Q: What does transition-state theory on r²SCAN+rVV10 give for the reaction O-Hf(OiPr)3* → O-Hf(OH)(OiPr)2* + MeCH=CH2 (alkene elimination; following O-H* + Hf(OiPr)4 → O-Hf(OiPr)3* + iPrOH; the grafted Hf is bonded to one O and one OH of the surface) on α-cristobalite SiO2(101) with 4.9 single silanols per nm² (1.63 nm² cell) (remark: not checked against measurements)?
A: The log10 of the rate constant of crossing the barrier in s⁻¹ (100 °C) is -7.5, the log10 of the rate constant of crossing the barrier in s⁻¹ (200 °C) is -3.2, the log10 of the rate constant of crossing the barrier in s⁻¹ (300 °C) is -0.4 and the log10 of the rate constant of crossing the barrier in s⁻¹ (400 °C) is 1.5.